First-principles data

- m-ZrO₂ (001) slab in vacuum (P21/c, 2 cation layers), H₂O uptake: 2 per 27 Å² per face: LDA on r2SCAN+rVV10 geometries (remark: the same calculation in r2SCAN+rVV10 missed its lab check) surface energy (mean of both faces, relative to the crystal and free H2O at 0 K) -0.39 J/m², energy change from the bare film (per H2O taken up, negative if favorable) -1.991 eV
- RuAl in Pm-3m, (3 -1 1) surface, unreconstructed, vicinal to Al-ended (100), third lowest-energy edge termination in PBEsol at midway chemical potentials, whose least coordinated atom is Al with 7 neighbours, with 1 fewer Al atom per period than the crystal and its terraces would have: r2SCAN+rVV10 on rescaled PBEsol geometries (remark: not checked against measurements; run without spin, though a magnetic state lies lower) surface energy (chemical potentials midway between the pure elements' limits) 2.72 J/m²
- unsupported ultrathin film of rutile-phase TiO₂ (P42/mnm) consisting of 6 cation planes parallel to (100), double-sided adsorption, 8 H₂O per side per (2×2) cell of 54 Å²: one-shot HSE06 on r2SCAN+rVV10 orbitals and geometries (remark: the same calculation in r2SCAN+rVV10 missed its lab check) surface energy (mean of both faces, relative to the crystal and free H2O at 0 K) -0.77 J/m², energy change from the bare film (per H2O taken up, negative if favorable) -0.641 eV
- unsupported ultrathin film of rutile-phase SnO₂ (P42/mnm) consisting of 6 cation planes parallel to (101), adsorbate-free: PBEsol on r2SCAN+rVV10 geometries (remark: not checked against measurements) surface energy (mean of both faces) 1.56 J/m², energy relative to the bulk rutile (P42/mnm) phase 440.2 meV per cation, magnitude of the difference between its faces' vacuum levels 0.00 eV
- a free-standing (110) film of 5 cation layers cut from tetragonal (P42/nmc) HfO2, indexed on a 3.6 × 3.6 × 5.2 Å cell, bare, held to its symmetry: r2SCAN on r2SCAN+rVV10 geometries (remark: not checked against measurements; keeps its phase only while its symmetry is held) surface energy (mean of both faces) 2.09 J/m², energy relative to the bulk monoclinic (P21/c) phase 825.5 meV per cation, magnitude of the difference between its faces' vacuum levels 0.00 eV
- T-phase (P42/nmc) Hf₀.₅Zr₀.₅O₂ (101) film with 5 layers of metal ions and vacuum on both sides, indices based on a 3.6 × 3.6 × 5.2 Å unit cell, layered Hf/Zr ordering, 4 adsorbed HF per face, 45 Å² surface cell: one-shot HSE06 on r2SCAN+rVV10 orbitals and geometries (remark: not checked against measurements; it may have no barrier to the lower form; only metastable) surface energy (mean of both faces, relative to the crystal and free HF at 0 K) -0.88 J/m², energy relative to the bulk monoclinic (P21/c) phase and free HF at 0 K -121.3 meV per cation, energy change from the bare film (per HF taken up, negative if favorable) -1.448 eV
- NiSi2, (221) surface, fluorite structure, unreconstructed, terrace ending in a whole Si-Ni-Si layer, vicinal to (111), second lowest-energy edge termination in PBEsol at midway chemical potentials, whose least coordinated atom is Ni with 4 neighbours, with 1 fewer Si atom per period than the crystal and its terraces would have: r2SCAN+rVV10 on rescaled PBEsol geometries (remark: not checked against measurements) surface energy (chemical potentials midway between the pure elements' limits) 1.59 J/m²
- WSi₂ (tungsten disilicide), (1 1 1̄) face, C11b structure, unreconstructed, vicinal to (110), second lowest-energy edge termination in PBEsol at midway chemical potentials, whose least coordinated atom is Si with 5 neighbours, stoichiometric: RPBE on rescaled PBEsol geometries (remark: not checked against measurements) surface energy 2.20 J/m²
- free-standing (112̄0)-cut membrane of corundum-structured Al₂O₃ (R3̄c) comprising 6 cationic layers, indexing cell: 4.8 × 4.8 × 13.0 Å, surface substitution: O → 2 F, count on each face: 1 per 36 Å² cell: r2SCAN+rVV10 (remark: not checked against measurements) surface energy (mean of both faces, relative to the crystal and free HF and H2O at 0 K) 1.01 J/m², energy relative to the bulk α (corundum, R-3c) phase and free HF and H2O at 0 K 187.7 meV per cation, energy change from the bare film (per O replaced by 2 F, taking up HF and giving off H2O, negative if favorable) -3.368 eV, magnitude of the difference between its faces' vacuum levels 0.00 eV, change in ionisation energy from the bare film (from the bulk band edge, mean of both faces) -0.23 eV
- cubic Ir (iridium) in Fm3̄m, (553) facet, miscut from (111), without reconstruction: LDA on rescaled PBEsol geometries (remark: not checked against measurements) surface energy 3.13 J/m²
- cubic Mo₃Si (trimolybdenum silicide) in Pm3̄n, (210) facet, outer planes as cut: Si/Mo/Mo4Si/Mo at depths of 0.0/0.5/1.1/1.6 Å: optB88-vdW//rev-vdW-DF2 (remark: not checked against measurements) surface energy (at mid-range chemical potentials) 2.58 J/m²
- free-standing (0001)-cut membrane of corundum-structured Ga₂O₃ (R3̄c) comprising 5 cationic layers, indices based on a 5.0 × 5.0 × 13.4 Å unit cell, bare surfaces: r2SCAN+rVV10 (remark: not checked against measurements) surface energy (mean of both faces) 1.50 J/m², energy relative to the bulk β (C2/m) phase 403.8 meV per cation, energy of the crystal that it was cut from relative to the bulk β (C2/m) phase -1.3 meV per cation, magnitude of the difference between its faces' vacuum levels 0.00 eV
- cubic PtAl₂ (platinum dialuminide) in Fm3̄m, (100) facet, outer planes as cut: Pt/Al2/Pt/Al2 at depths of 0.0/1.5/3.0/4.4 Å: optB88-vdW//rev-vdW-DF2 (remark: not checked against measurements) surface energy (at mid-range chemical potentials) 1.98 J/m²
- hexagonal WAl₅ (101̄0) in P6₃22, outer planes as cut: Al3W/Al4/Al3W/Al2 at depths of 0.0/1.4/2.9/4.2 Å: rev-vdW-DF2 (remark: not checked against measurements) surface energy 2.14 J/m²
- unsupported (112̄0) nanosheet of 10 cation layers taken from the wurtzite polymorph of ZnO (P6_3mc), H₂O uptake: 4 per 29 Å² per face: one-shot HSE06 on r2SCAN+rVV10 orbitals and geometries (remark: the same calculation in r2SCAN+rVV10 missed its lab check) surface energy (mean of both faces, relative to the crystal and free H2O at 0 K) -0.58 J/m², energy change from the bare film (per H2O taken up, negative if favorable) -0.733 eV
- unsupported (112̄0) nanosheet of 10 cation layers taken from the wurtzite polymorph of GaN (P6_3mc), HF uptake: 3 per 29 Å² per face: PBEsol on r2SCAN+rVV10 geometries (remark: not checked against measurements) surface energy (mean of both faces, relative to the crystal and free HF at 0 K) -1.11 J/m², energy relative to the bulk wurtzite (P63mc) phase and free HF at 0 K -199.2 meV per cation, energy change from the bare film (per HF taken up, negative if favorable) -1.774 eV
- orthorhombic Ni₂Si (dinickel silicide) in Pnma, (010) facet, axes: 5.0 × 3.7 × 7.0 Å: rev-vdW-DF2 (remark: not checked against measurements) surface energy 2.21 J/m²
- tetragonal Pt₂Si (diplatinum silicide) in I4/mmm, (100) facet, axes: 4.0 × 4.0 × 6.0 Å: r2SCAN+rVV10//rev-vdW-DF2 (remark: not checked against measurements) surface energy 2.04 J/m²
- cubic PdAl (100) in P2₁3, outer planes as cut: AlPd/AlPd/Al/Pd at depths of 0.0/1.5/2.4/2.5 Å: optB88-vdW//rev-vdW-DF2 (remark: not checked against measurements) surface energy 1.95 J/m²
- hexagonal TaSi₂ (tantalum disilicide) in P6₄22, (101̄1) facet, outer planes as cut: TaSi/Ta/TaSi/Si at depths of 0.0/0.6/1.2/1.7 Å: RPBE//rev-vdW-DF2 (remark: not checked against measurements) surface energy (at mid-range chemical potentials) 2.48 J/m²